First-principles data

crystal  symmetry  system  method  remark  result
undercoordinated Si site (one dangling bond, back bonds to Ge, O and Si) with additional fluorine near the interface of HfO2/SiO2 on (001)-oriented Si0.5Ge0.5 pseudomorphically strained to Si  -  depth 0.6 Å in Si0.5Ge0.5 from interface 1, upper Si0.5Ge0.5(001)/SiO2 interface  HISS  one site in one model; the site was built around H, so may be tight; a lower structure may be missing; not checked against measurements  energy of reaction for passivation, with the atomic chemical potential fixed by F2 molecules and EF at the centre of the Si0.5Ge0.5 band gap (negative if energy is released) -5.46 eV; passivation reaction energy (negative if exothermic) from HF, releasing 1/2 H2 (Fermi level at mid-gap of Si0.5Ge0.5) -2.42 eV
reactant complex of the gas-phase reaction HfCpCl3 + SiH3OSiOSiH3 → Hf(SiCl(OSiH3)2)CpCl2  -  singlet; second reactant: a molecular model of a twofold Si, which is a silylene; surface modeled: silica  PW6B95-D3(BJ)//ωB97X-D3(BJ)  not checked against measurements  H(298 K) − ΣH(free reactants, 298 K) -63.8 kJ mol⁻¹
reaction AlCpCl* → AlCl* + (Cp)* on Al-terminated Al3Ti(110)  -  -  rev-vdW-DF2  -  dTS(Al-C), breaking bond 2.69 Å; magnitude of the imaginary frequency at the transition state in the rigid-slab approximation 20 cm^-1; net adsorbate charge at the transition state from Bader analysis -0.85 e; zero-point energy correction to the forward activation energy -0.03 eV
La-W co-doped m-HfO2 (P21/c), 12.5 cat% La and 6.25 cat% W  -  relaxed lattice parameters and positions (zero stress), one Hf26La4W2O64 SQS, no configurational averaging  HSE06  not checked against measurements; the monoclinic phase is strongly distorted  mean high-frequency relative permittivity 4.29
initially bare InP(110), after adsorbing 16.3 H per nm²  -  1.47 nm² cell  r2SCAN+rVV10  a rebuilt layer, which a real surface needn't reach; from a provisional projection  back-bond strength as mean ICOHP before modification, In–P bonds that stay intact at surface In bonding to 1 added H -5.07 eV; average In-P back-bond ICOHP after surface modification (unbroken bonds, surface In with 1 added H) -4.06 eV
Si(111) with every top Si atom bearing a single Br  -  etch step (*Si)2SiBr2 + HBr(g) → (*Si)SiBr3 + *SiH (HBr breaking the Si-Si back bond; once the site has reacted with 1 HBr), lateral cell area of 1.15 nm²  RPBE//r2SCAN+rVV10  r2SCAN+rVV10 missed its lab check on barriers; a barrierless path may exist; a higher saddle may lie on the way; includes the strain of a crowded layer; other bonds change too; the saddle covers only a later part of the step  energy barrier from the adsorbed state -0.60 eV; saddle-point energy relative to the separated reactants -0.57 eV; overall activation energy, taken as the largest climb from any state to a later one 0.03 eV
single copper adatom on copper (111) with a quarter-monolayer nitrogen coverage  -  -  GGA-PBEsol  the same calculation in r2SCAN+rVV10 missed its lab check on metal adatoms; the added element's arrangement is assumed  E_ads (vs. isolated atom, negative = bound) -4.099 eV
gaseous POF3⁻  -  doublet, anion of: phosphoryl fluoride  ωB97X-D3(BJ)  -  max. bond angle F-P-O 111 °
gaseous WF5(NH2)⁺  -  doublet, cation of: amidopentafluorotungsten  ωB97X-D3(BJ)  -  max. bond angle F-W-N 180 °
a-InGaZnO4 (low density, 5.24 g/cc)  -  O atom (bonded to 2 In and 2 Zn; 2.60 Å from the defect) at interstitial H (charge -1; as H on metal; nearest metals Ga at 1.6 Å, Zn at 2.4 Å, Zn at 2.4 Å, Zn at 2.8 Å and In at 3.0 Å)  r²SCAN  not checked against measurements; a learned potential made the glass; usually not the lowest form at this charge; without the cell's charged background, about 0.2 eV higher per unit of positive charge; with the core hole its sign may differ  O 1s binding energy shift without final-state effects, relative to the O average in the defect-free film -0.20 eV; initial-state O 1s core-level binding energy shift relative to the same atom in the defect-free structure -0.15 eV
amorphous Si3N4 with 4.3 NH2 and 4.3 NH per nm²  -  tricarbonyl(trimethylenemethane)ruthenium adsorbed on a full inhibitor layer of pivalic acid (bound by tBuCOOH + NH2* → C5H9O2* + NH3; 3.4 per nm²), less one molecule per cell,, 1.16 nm² cell  rev-vdW-DF2//r2SCAN+rVV10  not checked against measurements; one patch of a glass that a learned potential made; the slab has a lower form  E_ads of the molecule (negative = bound) -0.63 eV
hydrogen-passivated Si0.5Ge0.5(100)-(2×1) surface with a single H on every dimer atom  -  BCl3 adsorbed, in-plane cell area 1.22 nm², pressure of the gas 10 Pa  transition-state theory on ωB97M-V//r2SCAN+rVV10  not checked against measurements; one random arrangement of the alloy  log10(θ) at adsorption-desorption equilibrium for the intact molecule, 250 °C, reactions ignored -8.6
Mo(321) with adsorbed CH3CH2CH3  -  -  detailed balance with unit sticking on rev-vdW-DF2  this method missed its lab check on binding energies  base-10 logarithm of the desorption rate constant in s⁻¹ at 200 °C 11.1; base-10 logarithm of the desorption rate constant in s⁻¹ at 300 °C 11.9; base-10 logarithm of the desorption rate constant in s⁻¹ at 400 °C 12.5
surface formed by adsorbing 10.6 I per nm² on clean NiSi(010) (Miller indices in the Pnma cell whose shortest axis is b)  -  reaction I(g) → I(surface), lateral cell area of 1.13 nm²  RPBE//r2SCAN+rVV10  not checked against measurements; a rebuilt layer, which a real surface needn't reach; the starting surface has a lower form  ΔEr averaged over coverage from 0 to this value -1.48 eV
oxidative addition Co(CO)2(NO)(g) + NH3(g) → CoH(NH2)(CO)2(NO)(g)  -  -  ωB97M-V//ωB97X-D3(BJ)  spin-contaminated  Eckart transmission coefficient for the highest-energy transition state at 100 °C 1.3; Eckart transmission coefficient for the highest-energy transition state at 200 °C 1.2; Eckart transmission coefficient for the highest-energy transition state at 300 °C 1.1; Eckart transmission coefficient for the highest-energy transition state at 400 °C 1.1
isolated system of one neutral manganese atom and one neutral copper atom  -  lowest electronic state found, unrestricted calculation  scalar-relativistic r2SCAN  -  net number of unpaired spins at a separation of 0.7 Å 2; net number of unpaired spins at a separation of 0.8 Å 2; net number of unpaired spins at a separation of 0.9 Å 2; net number of unpaired spins at a separation of 1 Å 2; net number of unpaired spins at a separation of 1.1 Å 2; net number of unpaired spins at a separation of 1.2 Å 4
monoclinic Ga2O3  -  complex formed by a carbon substitutional on oxygen and the hydrogen interstitial (C_O–H_i), charge -1, at a 3-fold site of O, Cs symmetry, local vibrational mode: the highest of 4, mainly a stretch of C-H  RPBE at r2SCAN's lattice  -  harmonic frequency 3158 cm^-1
bare W(110)  -  reaction MoCl5 → MoCl4* + Cl* at a full inhibitor layer of pyridine (bound by pyridine → C5H4N* + ½ H2; 4.7 per nm²), 1.48 nm² cell, gas at 10 Pa  transition-state theory on rev-vdW-DF2//r2SCAN+rVV10  not checked against measurements; each molecule is taken to wait as the bound ion; from a constrained structure, not a true saddle; the inhibitors move aside, over an unknown barrier; the top may be a constrained point on the way into the layer; with estimated vibrations  log10(k_rev/s⁻¹) at 400 °C 9.1
SiCl2I on Si-terminated RhSi(011) (MnP prototype, axes b < a < c)  -  -  rev-vdW-DF2  -  nearest surface Rh distance from adsorbate Si 2.31 Å; nearest surface Si distance from adsorbate I 2.72 Å; maximum Cl-Si bond length within the adsorbate 2.13 Å; intra-adsorbate Si–I bond length 2.69 Å
methyl-terminated amorphous SiO2 with residual OH (2.8 Si-CH3 and 1.4 OH per nm²), a model of SiOCH  -  reaction O-H* + Ta(NtBu)(NMe2)3 → O-Ta(NHtBu)(NMe2)3* (Ta(NtBu)(NMe2)3 = (tert-butylimido)tris(dimethylamido)tantalum), lateral cell area: 1.45 nm²  ωB97M-V//r2SCAN+rVV10  not checked against measurements; one patch of a glass that a learned potential made; the slab may have a lower form  ΔEr for forming the adsorbed products from the non-interacting reactants -2.13 eV
interstitial hydrogen in amorphous indium gallium zinc oxide (In:Ga:Zn = 3:2:1)  -  EF at the CBM, referenced to ½H2  DD-PBE0  a learned potential made the glass; not checked against measurements  σ of the defect formation energy E^f over all sampled sites for q = +1 0.24 eV; site-to-site spread (1σ) in the formation energy of the -1 state with only the hydride counted for the -1 state 0.30 eV
SiMe3(OMe) adsorbed on bare Ge(100), with buckled dimers (p(2×2))  -  coverage 0.78 per nm², intact  rev-vdW-DF2//r2SCAN+rVV10  the same calculation in r2SCAN+rVV10 missed its lab check  Ead (negative values indicate attraction to the surface) -0.81 eV
polar orthorhombic Hf0.75Zr0.25O2 (S.G. 29, Pca21), 1.56% O site vacancies, uncompensated  -  0 GPa, one Hf24Zr8O63 quasirandom supercell, lowest of the unconstrained ferroelectric switching paths found, 32 formula units  LDA  not checked against measurements; a path that begins at a vacancy wasn't tried  ferroelectric switching energy barrier 55.5 meV per formula unit
rock-salt SnP  Fm-3m  r2SCAN-optimized geometry  LAK  -  ⟨vF⟩ 14.2 ×10⁵ m/s
monoclinic HfO2  P21/c  interstitial B, net spin 0 μB at charge +3 and 1 μB at charge +2, in a metastable form at charge +3  r²SCAN  one charge is never the lowest (negative U); the carrier changes its orbital on the way; from an extrapolated curve; such barriers missed their lab check, and real ones can be far lower  Eb,n (classical, CC diagram, q = +3 before capture) 0.05 eV; Marcus-theory energy barrier to electron capture, initial charge +3 0.05 eV
cassiterite (SnO2)  -  strontium substitutional on tin (Sr_Sn), using elemental reference phases for the atomic chemical potentials  r2SCAN with HSE06 band edges + a polaron self-interaction correction  not checked against measurements  midgap formation energy 3.27 eV; favoured charge state with the Fermi energy at the middle of the band gap -1 e
the gas-phase ion-pair formation e⁻ + CF3OCF=CF2 → CF3OCCF2⁺ + F⁻ + e⁻  -  parent molecule: perfluoro(methyl vinyl ether)  ωB97M-V//ωB97X-D3(BJ)  not checked against measurements  thermodynamic threshold energy at 0 K 10.80 eV
gas-phase ligand exchange Ti(N(CH3)2)4 + AlH3 → TiH(N(CH3)2)3 + AlH2(N(CH3)2)  -  -  ωB97X-D3(BJ)  -  length of the first reactant's titanium–nitrogen bond undergoing reaction 1.90 Å; Mayer bond index for the Ti-N bond that reacts in the first reactant 0.96; Ti partial charge in the first reactant (Hirshfeld scheme) 0.51 e; reacting Al-H bond distance in reactant 2 1.59 Å; Mayer bond order (MBO) of the reactive Al–H bond in the second reactant 0.95; Hirshfeld charge at the Al center of the second reactant 0.49 e
amorphous ternary oxide containing gallium and zinc in a mole ratio of 1 to 2  -  Zn atom (bonded to 4 O; 3.14 Å from the defect) at interstitial H (charge -1; as a hydroxyl; nearest metals Ga at 2.3 Å, Ga at 2.5 Å, Ga at 2.6 Å, Zn at 3.1 Å and Zn at 3.1 Å)  r²SCAN  not checked against measurements; a learned potential made the glass; metals trap two of the electrons, and in HSE06 such forms are almost never as stable as charge +1; without the cell's charged background, about 0.2 eV higher per unit of positive charge; with the core hole its sign may differ  Zn 1s binding energy shift without final-state effects, relative to the Zn average in the defect-free film -0.30 eV; initial-state Zn 1s core-level binding energy shift relative to the same atom in the defect-free structure -0.45 eV
gaseous TeBr  -  name: tellurium monobromide  ωB97M-V//ωB97X-D3(BJ)  not checked against measurements  VIE 8.76 eV; adiabatic ionization energy 8.72 eV; vertical electron affinity EA_v 2.19 eV; electron affinity E(optimized neutral) − E(optimized anion) 2.32 eV; vertical detachment energy (VDE) of the anion 2.37 eV
rhombohedral In1 P3  R-3m  r2SCAN-optimized geometry  HSE06  -  resistivity–mean free path product for transport along a, constant-λ approximation 135 ×10⁻¹⁶ Ω m²; ρλ along the c axis at constant λ 117 ×10⁻¹⁶ Ω m²; resistivity times electron mean free path (same λ for all states, from the directional mean of the conductivity) 128 ×10⁻¹⁶ Ω m²
SiC  P63mc  4H polytype, in shear on (0001) along [2-1-10], other stresses relaxed  r²SCAN  -  ε⊥ (normal to the slip plane) at shear strain γ = 21% 0.6 %; ε⊥ (normal to the slip plane) at shear strain γ = 24.5% 0.7 %; ε⊥ (normal to the slip plane) at shear strain γ = 28% 0.7 %; ε⊥ (normal to the slip plane) at shear strain γ = 31.5% 0.7 %; ε⊥ (normal to the slip plane) at shear strain γ = 33.2% 0.6 %; ε⊥ (normal to the slip plane) at shear strain γ = 34.1% 0.6 %